First-principles data

Task: estimate the r2SCAN result for CaLaZn2 (Fm-3m).
Answer: lightness in the CIE L*a*b* color space 83, a* -4, b* -2 and chroma C* 5

Task: estimate the r²SCAN+rVV10 result for CaAl4Te7 (Pmn21).
Answer: average net Bader charge per Ca atom 1.52 e, average net Bader charge per Al atom 1.98 e and average net Bader charge per Te atom -1.35 e

Task: estimate the r2SCAN result for Na2SeO3 (P21/c).
Answer: compression modulus 38 GPa

Task: estimate the r²SCAN+rVV10 result for C4H12Cl4S2Zr (Cc).
Answer: conduction-band effective mass along the [101] axis 7.2 mₑ and effective mass mn* for electrons 16° away from [10−1] 43 mₑ